Calculated properties

crystal; case; functional; remark; result
(110) surface of molybdenum with a 2×1 superstructure of oxygen in threefold hollows at half-monolayer coverage; N atom (bonded to N, and to 2 Mo of the surface) of intact adsorbed N2O, areal coverage of 0.89 per square nanometer; PBEsol ΔSCF on r²SCAN+rVV10 geometries; at best metastable, as a reacted form is lower; binding energy Eb of the nitrogen 1s level with respect to the Fermi energy after calibration to one experimental line 397.48 eV
surface obtained by adsorbing 5.2 HBr per nm² on the bare (101) face of anatase TiO2; reaction HBr(g) → HBr(surface, split or whole), periodic surface cell, 1.16 nm² in area; r²SCAN+rVV10; not checked against measurements; "mean differential reaction energy over the range from zero to this coverage -1.35 eV; average reaction energy from 3.4 per nm² to this coverage -1.46 eV"
CH2NH adsorbed on Hf/N-terminated HfN(100); -; detailed balance with unit sticking on rev-vdW-DF2; this method missed its lab check on binding energies; "log₁₀ of the desorption rate coefficient in s⁻¹ at 200 °C -3.7; log₁₀ of the desorption rate coefficient in s⁻¹ at 300 °C -0.1; log₁₀ of the desorption rate coefficient in s⁻¹ at 400 °C 2.3"
splitting of a free GaCl3(C2H4) molecule into neutral GaCl2(C2H4) and Cl fragments; -; B2GP-PLYP-D3(BJ)//ωB97X-D3(BJ); not checked against measurements; bond dissociation energy (BDE) at 0 K 4.13 eV
amorphous InGaZnO4 of low density (5.24 g/cm³); "O atom (bonded to 1 In and 2 Ga; 3.73 Å from the defect) at an O vacancy holding one H (charge -1; as H on metal; the missing O was bonded to 1 In and 2 Zn; nearest metals In at 1.7 Å, Zn at 1.8 Å, Zn at 1.9 Å, Zn at 2.5 Å and Zn at 3.2 Å)"; r²SCAN; "not checked against measurements; a learned potential made the glass; metals trap two of the electrons, and in HSE06 such forms are almost never as stable as charge +1; without the cell's charged background, about 0.2 eV higher per unit of positive charge; with the core hole its sign may differ"; "initial-state O 1s binding energy relative to the average for oxygen in the defect-free film -0.09 eV; O 1s binding energy shift without final-state effects, relative to the same atom in the absence of the defect 0.00 eV"
MoCp(NH) adsorbed on Mo/N-terminated β-Mo2N(001); -; optB88-vdW//rev-vdW-DF2; the same calculation in rev-vdW-DF2 missed its lab check; formation energy ΔEf with respect to solid molybdenum and gaseous CH4, NH3 and H2 3.57 eV
dipolar dissociation (DD) channel e⁻ + SiH3(OH) → [OH]⁻ + [SiH3]⁺ + e⁻ (gas phase); -; B2GP-PLYP-D3(BJ)//ωB97X-D3(BJ); not checked against measurements; thermodynamic threshold (T = 0 K) 11.48 eV
gas-phase fragmentation pathway [IrF]⁻ → [F]⁻ + Ir; -; ωB97M-V//ωB97X-D3(BJ); "not checked against measurements; includes a large, rough spin-orbit shift"; energy change on dissociation at 0 K 2.45 eV
a-Si3N4 with 4.3 NH2/nm² and 4.3 NH/nm²; "reaction [C5H7O2]* + HfI4 → I* + [C5H7O2]HfI3 at a full inhibitor layer of acetylacetone (enol) (bound by Hacac + NH2* → C5H7O2* + NH3; 3.4 per nm²), 1.16 nm² of surface per supercell"; optB88-vdW//r²SCAN+rVV10; "not checked against measurements; a higher saddle may lie on the way; its edge-sharing tetrahedra may be unusually reactive; one patch of a glass that a learned potential made; the slab has a lower form"; "apparent barrier (transition state vs. separated reactants) 2.22 eV; Ea from the adsorbed state 3.78 eV"
monoclinic ZrO2(-111), hydroxylated (4.5 bridging OH per nm²); "reaction O-H* + MoO2Cl2 → O-MoO2Cl* + HCl at a full inhibitor layer of butylphosphonic acid (bound by BuPO3H2 + OH* → PC4H10O3* + H2O; 4.5 per nm²), less one molecule per cell,, 1.33 nm² of surface per supercell"; rev-vdW-DF2//r²SCAN+rVV10; "not checked against measurements; the reference layer relaxed to a lower form"; ΔEr for non-interacting reactants going to non-interacting products 0.60 eV
otherwise H-terminated Si(001)-2×1; band of the antisymmetric deformation of SiH3 bonded to Ge (2 modes per cell) at the reacting site after the step SiH3Cl(g) → SiH3* + Cl* (at neighbouring atoms of two dimers in one row (bare Ge and bare Ge)), computational cell 2.4 nm² in area; rev-vdW-DF2; the product may have lower forms; intensity-weighted average harmonic wavenumber 903 cm-1
single-silanol-terminated (101) surface of α-cristobalite SiO2 with a hydroxyl density of 4.9 nm⁻²; etch step (*O)3SiBr + HCl(g) → (*O)3SiCl + HBr(g) (HCl replacing Br), simulation box with 1.63 nm² in-plane area; r²SCAN+rVV10; -; "slab valence band maximum (VBM) including surface states, relative to vacuum, before reaction -7.97 eV; E_LUMO − E_vac of the slab before reaction -1.59 eV; change in outward dipole moment per cell from the initial surface to the transition state 0.12 e Å"